Computed values

With DFT-PBEsol, we obtain for the band of the antisymmetric deformation of CH3 bonded to Si (6 modes per cell) at the reacting site before the step O-SiMe3* + AlCl3 → O-AlCl2* + SiMe3Cl (earlier: SiMe3(NMe2) binds at O-H and loses NMe2 as HNMe2) on α-cristobalite SiO$_2$(101) with a single-silanol density of 4.9 nm⁻² (1.6 nm² cell) (remark: not checked against measurements) an IR intensity per cell with the field normal to the surface of 12 km/mol.